Crystal & Symmetry & System & Method & Remark & Result \\
\hline
tetragonal intermetallic Ti$_{2}$NiLi$_{5}$ & No. 139 & - & LDA & - & N(E) within ~0.2 eV of E$_{F}$ 0.747 states/eV per atom \\
tetragonal lanthanum platinum tin silicide (LaPtSn$_{2}$Si) & No. 107 & on the lattice of LaPtGe2Si & PET-OMat-S (machine-learned potential) & - & C44 57.66 GPa; Poisson's ratio from the Hill-averaged bulk and shear moduli 0.369; polycrystalline longitudinal sound velocity 4.921 km/s; polycrystalline shear wave velocity 2.239 km/s; elastic-constant Debye temperature T$_{D}$ 277.7 K \\
orthorhombic intermetallic MoRh$_{2}$Pt & No. 25 & +1.5% uniaxial strain along [010] & r²SCAN & - & unit-cell edge length a 2.742 angstrom; cell parameter along the b axis 4.439 angstrom; lattice constant c 4.796 angstrom; mass density 14.13 g/cm^3; average distance from each atom to its closest neighbor 2.705 angstrom; shortest bond length from Mo to its first coordination sphere 2.694 angstrom \\
cubic rubidium calcium lead bromide (Rb$_{2}$CaPbBr$_{6}$) & No. 225 & - & GGA-PBEsol & - & hole effective mass (harmonic mean over directions) 1.018 m₀ \\
trigonal Ga1 I1 O6 Pb1 & No. 149 & - & GGA-PBEsol & - & elastic-constant Debye temperature T$_{D}$ 359.8 K \\
hexagonal tungsten molybdenum selenide (W$_{2}$MoSe$_{6}$) & No. 187 & at 2 GPa & LDA (VWN) & - & calculated VBM–CBM gap 0.8 eV \\
rhombohedral C3 Si4 Sn3 & No. 160 & - & PET-OMat-S (machine-learned potential) & - & average volume per atom 18 Å³ per atom \\
cubic intermetallic TiRhCoGa & No. 216 & - & GGA-PBEsol & not the ground state & calculated VBM–CBM gap 0.0 eV \\